First-principles data

Q: What does B3LYP-D4/C-PCM give for the second transition state in the aqueous cleavage of the Si-N bond of Si(SiH3)2(NH2)-NHSiH3 (a cluster model of silicon-rich nitride) by water (helped by H3PO4) (3 further explicit waters, etchant at 1 mol/L, associative path; at this point: H transfer)?
A: The internuclear distance of the scissile Si–N bond to the leaving group is 1.823 Å and the absolute value of the imaginary frequency is 965 cm^-1.

Task: estimate the B3LYP-D4/C-PCM result for the second transition state in the aqueous cleavage of the Si-N bond of Si(OPO(OH)2)(OH)2-NHSiH3 (a cluster model of nitride in phosphoric acid) by two HF (3 further explicit waters, etchant at 1 mol/L, its parts already together, associative path; at this point: H transfer).
Answer: internuclear distance of the scissile Si–N bond to the leaving group 1.791 Å and absolute value of the imaginary frequency 754 cm^-1

Q: What does B3LYP-D4/C-PCM give for the fourth transition state in the aqueous cleavage of the Si-N bond of Si(OH)2F-NHSiH3 (a cluster model of silicon nitride) by HF with H3PO4 (3 further explicit waters, etchant at 1 mol/L, its parts already together, associative path; at this point: Si-N breaks)?
A: The internuclear distance of the scissile Si–N bond to the leaving group is 2.771 Å and the absolute value of the imaginary frequency is 40 cm^-1.

Q: What does B3LYP-D4/C-PCM give for the third intermediate in the aqueous cleavage of the Si-N bond of Si(NHSiH3)(NH2)2-NH2 (a cluster model of silicon nitride) by water (helped by H3PO4) (3 further explicit waters, etchant at 1 mol/L, associative path; at this point: adduct)?
A: The internuclear distance of the scissile Si–N bond to the leaving group is 1.960 Å, the silicon–oxygen distance in the new bond is 1.672 Å and the angle θ between the newly formed bond and the bond to the leaving group (LG) is 92 °.

Task: estimate the B3LYP-D4/C-PCM result for the first saddle point for H₃O⁺ acid hydrolysis of the Si-N bond of Si(OH)₃-NHSiH₃, a cluster model of silicon nitride, in water (6 further explicit waters, etchant at 1 mol/L, associative path; at this point: Si-O forms).
Answer: internuclear distance of the scissile Si–N bond to the leaving group 1.891 Å, absolute value of the imaginary frequency 124 cm^-1, bond-forming Si–O distance 2.247 Å and ∠(incoming group···central atom–leaving group) 175 °

Q: What does B3LYP-D4/C-PCM give for the first transition state in the aqueous cleavage of the Si-N bond of Si(NH2)2(OH)-NH2 (a cluster model of silicon nitride) by HO2⁻ (keeping its O-O bond) (3 further explicit waters, etchant at 1 mol/L, associative path; at this point: Si-O forms)?
A: The internuclear distance of the scissile Si–N bond to the leaving group is 1.741 Å, the absolute value of the imaginary frequency is 141 cm^-1, the bond-forming Si–O distance is 2.412 Å and the ∠(incoming group···central atom–leaving group) is 78 °.

Task: estimate the B3LYP-D4/C-PCM result for the first intermediate formed when H₂F₃⁻ cleaves the Si-N bond of Si(NHSiH₃)(NH₂)₂-NH₂ (a silicon nitride model cluster) in water (3 further explicit waters, etchant at 1 mol/L, associative path; at this point: adduct).
Answer: internuclear distance of the scissile Si–N bond to the leaving group 1.758 Å, silicon–fluorine distance in the new bond 1.732 Å and angle θ between the newly formed bond and the bond to the leaving group (LG) 91 °

Q: What does B3LYP-D4/C-PCM give for the third transition state in the aqueous cleavage of the Si-N bond of SiF2-NH in the ring SiF2NH(SiH2NH)3 (a cluster model of silicon nitride) by water (3 further explicit waters, in pure water, associative path; at this point: H transfer)?
A: The internuclear distance of the scissile Si–N bond to the leaving group is 1.794 Å and the absolute value of the imaginary frequency is 606 cm^-1.